Simulation summary

[r²SCAN] Ti-for-Al substitution at the NiAl(110)‖w-AlN(000-1) (N-terminated) coincidence interface, substituting for Al 0.9 Å from the interface plane, one solute atom per 0.93 nm², matched at 8:11 surface cells, rotated by 12.4°, AlN strained by 3.7% and -2.7% (remark: not checked against measurements; an idealized interface, with no sites tried inside the AlN): segregation energy relative to a substitutional site in bulk NiAl (negative = favorable segregation) = -0.21 eV
[r²SCAN] W on the Ni sublattice at the Σ9 (221)[1-10] symmetric tilt GB of CsCl-ordered NiAl, solute swapped for a Ni atom 1.3 Å from the plane of the boundary, one per 0.74 nm² of boundary area (remark: not checked against measurements): segregation energy relative to a substitutional site in bulk NiAl (negative = favorable segregation) = 0.32 eV
[r²SCAN] Ta substitution for Al at the coincidence-lattice interface between NiAl(110) and O-terminated α-quartz SiO2(0001), substituting for Al 0.9 Å from the interface plane, one solute atom per 1.74 nm², matched at 15:8 surface cells, rotated by 30°, SiO2 strained by 2.9% and 0.8% (remark: not checked against measurements; an idealized interface, with no sites tried inside the SiO2; the partner has distorted): segregation energy relative to a substitutional site in bulk NiAl (negative = favorable segregation) = -0.86 eV